## Σ19 (331)[1-10] symmetric tilt grain boundary in fcc Ir, pulled along its normal at 0 K with the lateral lattice held, 28-site bicrystal 2.7 Å across at its narrowest with boundaries 13 Å apart, 450 eV cutoff, strain counted from the clean bicrystal's length
r2SCAN meta-GGA results
interatomic distance of the Ir-Ir pair the load elongates most, at 0% strain: 2.67 Å
radius of the largest empty sphere between nuclei at 0% strain: 2.1 Å